Q: What does HSE give for CdCu7 (#225) (lattice fixed to that of Cu7In)?
A: The bulk elastic modulus is 107 GPa.